Calculated properties

Al3Nb [I4/mmm], 0.2 at.% excess Nb, D022 structure | RPBE + transition-state theory with r2SCAN vibrations (remark: the same calculation in r2SCAN missed its lab check on diffusion in compounds; leaves out a mechanism that could be faster; a lower path may exist) | diffusion activation energy Q of Nb in the c direction at 300 °C (net atomic transport, not tracer): 2.53 eV | lg D of Nb parallel to c at 100 °C, mass-transport diffusivity rather than tracer diffusivity, D in cm² s⁻¹: -37.9 | lg D of Nb parallel to c at 300 °C, mass-transport diffusivity rather than tracer diffusivity, D in cm² s⁻¹: -26.0 | lg D of Nb parallel to c at 400 °C, mass-transport diffusivity rather than tracer diffusivity, D in cm² s⁻¹: -22.7